| Compound | Symmetry | Method | Result |
|---|---|---|---|
| Co4IrGa5 | P4/mmm | r2SCAN | 4p orbital population per Ga atom (occupied states) 2.3; Ga 4p-band center vs. EF (occupied states) -4.79 eV |
| RbIn3Br4 | Cmmm | r²SCAN+rVV10 | 4p orbital population per Rb atom (occupied states) 6.0; mean energy of the filled rubidium 4p states measured from the valence band edge -10.89 eV; 5s orbital population per In atom (occupied states) 1.9; mean energy of the filled indium 5s states measured from the valence band edge -3.08 eV; 5p orbital population per In atom (occupied states) 0.8; 4p orbital population per Br atom (occupied states) 5.4 |
| WNi5Ir6 | Immm | r2SCAN | 5d orbital population per W atom (occupied states) 4.9; W 5d-band center vs. EF (occupied states) -4.02 eV; 3d orbital population per Ni atom (occupied states) 8.7; Ni 3d-band center vs. EF (occupied states) -2.20 eV; 5d orbital population per Ir atom (occupied states) 7.9; Ir 5d-band center vs. EF (occupied states) -3.60 eV |
| Cu3V4Se8 | Cm | r2SCAN | 3d orbital population per Cu atom (occupied states) 9.7; Cu 3d-band center vs. EF (occupied states) -2.41 eV; 3d orbital population per V atom (occupied states) 3.7; V 3d-band center vs. EF (occupied states) -1.81 eV; 4p orbital population per Se atom (occupied states) 4.7; Se 4p-band center vs. EF (occupied states) -3.41 eV |
| La2VN2 | C2/m | r2SCAN | 5d orbital population per La atom (occupied states) 1.9; La 5d-band center vs. EF (occupied states) -2.35 eV; 4f orbital population per La atom (occupied states) 0.2; La 4f-band center vs. EF (occupied states) -2.23 eV; 3d orbital population per V atom (occupied states) 3.5; V 3d-band center vs. EF (occupied states) -2.38 eV |
| CeMn3Cr4O12 | Im-3 | r²SCAN+U | 5d orbital population per Ce atom (occupied states) 1.2; mean energy of the filled cerium 5d states measured from the valence band edge -5.15 eV; 4f orbital population per Ce atom (occupied states) 1.2; mean energy of the filled cerium 4f states measured from the valence band edge -0.39 eV; 3d orbital population per Mn atom (occupied states) 4.9; mean energy of the filled manganese 3d states measured from the valence band edge -5.29 eV |
| Zr2WIn | P4/mmm | r2SCAN | 4d orbital population per Zr atom (occupied states) 3.1; Zr 4d-band center vs. EF (occupied states) -1.82 eV; 5d orbital population per W atom (occupied states) 5.0; W 5d-band center vs. EF (occupied states) -1.55 eV; 5s orbital population per In atom (occupied states) 1.1; In 5s-band center vs. EF (occupied states) -6.08 eV |
| BaPdSb | P-6m2 | r²SCAN+rVV10 | 5p orbital population per Ba atom (occupied states) 6.0; Ba 5p-band center vs. EF (occupied states) -13.25 eV; 4d orbital population per Pd atom (occupied states) 9.5; Pd 4d-band center vs. EF (occupied states) -2.56 eV; 5s orbital population per Sb atom (occupied states) 1.7; Sb 5s-band center vs. EF (occupied states) -9.01 eV |
| BaNiGa3 | I4mm | r2SCAN | 4p orbital population per Ga atom (occupied states) 2.3; Ga 4p-band center vs. EF (occupied states) -2.68 eV |
| NbV2 | P6_3/mmc | r2SCAN | 4d orbital population per Nb atom (occupied states) 4.3; Nb 4d-band center vs. EF (occupied states) -1.54 eV; 3d orbital population per V atom (occupied states) 4.0; V 3d-band center vs. EF (occupied states) -1.29 eV |
| Ba(OH)F | Pmn2_1 | r2SCAN | 2p orbital population per F atom (occupied states) 5.8; mean energy of the filled fluorine 2p states measured from the valence band edge -2.30 eV |
| CuP3O9 | P2_12_12_1 | r2SCAN | 3d orbital population per Cu atom (occupied states) 8.8; mean energy of the filled copper 3d states measured from the valence band edge -3.43 eV; 3p orbital population per P atom (occupied states) 1.1; mean energy of the filled phosphorus 3p states measured from the valence band edge -5.72 eV; 2p orbital population per O atom (occupied states) 5.0; mean energy of the filled oxygen 2p states measured from the valence band edge -2.95 eV |
| SrGa2TiO6 | C2/c | r2SCAN | 2p orbital population per O atom (occupied states) 5.0; mean energy of the filled oxygen 2p states measured from the valence band edge -1.93 eV |
| La2AgAu3Si4 | P-4m2 | r2SCAN | 5d orbital population per Au atom (occupied states) 9.5; Au 5d-band center vs. EF (occupied states) -5.87 eV; 3p orbital population per Si atom (occupied states) 3.0; Si 3p-band center vs. EF (occupied states) -3.55 eV |
| BiMnO(PO4) | P2_1/c | r²SCAN+U | 3p orbital population per P atom (occupied states) 1.0; mean energy of the filled phosphorus 3p states measured from the valence band edge -6.37 eV; 2p orbital population per O atom (occupied states) 5.1; mean energy of the filled oxygen 2p states measured from the valence band edge -3.97 eV |
| Ca2Cu4ZnGe3 | P-4m2 | r2SCAN | 3d orbital population per Cu atom (occupied states) 9.7; Cu 3d-band center vs. EF (occupied states) -3.40 eV; 3d orbital population per Zn atom (occupied states) 10; Zn 3d-band center vs. EF (occupied states) -7.55 eV; 4s orbital population per Ge atom (occupied states) 1.6; Ge 4s-band center vs. EF (occupied states) -8.75 eV |